scalar-relativistic CCSD(T) predicts that an isolated pair of neutral Br and Ag atoms (lowest electronic state found, relative to the separate atoms) (remark: not checked against measurements) has an interaction energy (0.45 Å apart) of 3370.1 eV, an interaction energy (0.5 Å apart) of 2407.1 eV, an interaction energy (0.6 Å apart) of 1334.4 eV, an interaction energy (0.7 Å apart) of 799.8 eV, an interaction energy (0.8 Å apart) of 492.4 eV and an interaction energy (0.9 Å apart) of 300.6 eV.